r2SCAN meta-GGA predicts that ZrRuB4 in Pbam has a partial DOS of Zr 4d states at EF per eV and Zr atom of 0.35, a partial DOS of Ru 4d states at EF per eV and Ru atom of 0.61 and a partial DOS of B 2p states at EF per eV and B atom of 0.11.

r2SCAN meta-GGA gives TaNiIr in Cmcm an E_f of -0.5 eV atom⁻¹.

r2SCAN meta-GGA gives K2Hg2TeO6 in C2/m an E_f of -1.1 eV atom⁻¹.

r²SCAN+U+rVV10 predicts that Ge2VI6 in C2/m has a conduction-band effective mass of 0.62 mₑ.